{"compound": "a-InGaZnO4 model prepared by cooling at 270 K/ps", "system": "Ga atom (with a share of the trapped electrons; neighbours O at 1.89, 1.89 and 1.95 Å; nearest metal Zn at 2.53 Å; 1.45 Å from the defect) at an O vacancy (charge 0; the missing O was bonded to 1 In, 1 Ga and 2 Zn; nearest metals Ga at 1.5 Å, Zn at 1.8 Å, In at 2.3 Å, Zn at 2.6 Å and Ga at 3.4 Å)", "method": "DFT (r2SCAN)", "remark": "a learned potential made the glass; the structure isn't a minimum in HSE06; includes a lasting rearrangement of the glass", "gain of s electrons in the atom's sphere (relative to the same atom without the defect)": 0.11}
{"compound": "α-cristobalite SiO2(101) surface with 4.9 NH2/nm²", "system": "reaction N-H* + SiCl4 → N-SiCl3* + HCl (first ligand exchange), A_cell = 1.63 nm²", "method": "RPBE//r2SCAN+rVV10", "remark": "not checked against measurements; the surface is metastable, as it has a lower form", "adsorption energy before reaction (negative if bound) [eV]": 0.67, "reaction energy (from the separated reactants to the separated products) [eV]": 0.37, "reaction energy (from the separated reactants to the separated products, at the best site found) [eV]": 0.40, "reaction energy (from the separated reactants to the adsorbed products, before desorption) [eV]": 0.68, "desorption energy of the gaseous product [eV]": -0.32}
{"compound": "a-In–Ga–Zn–O with cation ratio In:Ga:Zn = 3:2:1", "system": "O atom (bonded to 2 Ga and 1 Zn; 3.35 Å from the defect) at an O vacancy holding two H (charge +2; as one H on metal and a hydroxyl; the missing O was bonded to 2 In, 1 Ga and 1 Zn; nearest metals Ga at 1.9 Å, Zn at 2.4 Å, In at 2.7 Å, In at 3.0 Å and In at 3.7 Å)", "method": "DFT (r2SCAN)", "remark": "such values missed their lab check; a learned potential made the glass", "quadrupole coupling C_Q of ¹⁷O [MHz]": 3.10, "field-gradient asymmetry η": 0.31}
{"compound": "vacant N site near the junction of Si3N4 with the (001) surface of Si", "system": "0.1 Å into the Si from interface 1, total charge +2, reaction: H in the N vacancy → the vacancy + H on a nearby anion", "method": "r2SCAN + harmonic transition-state theory", "remark": "one path at one site in one model; the products have a lower arrangement; only H's modes are counted; no tunnelling; not checked against measurements", "kinetic isotope effect on the reverse rate, hydrogen over deuterium (at 125 °C)": 5.0, "kinetic isotope effect on the reverse rate, hydrogen over deuterium (at 400 °C)": 2.6}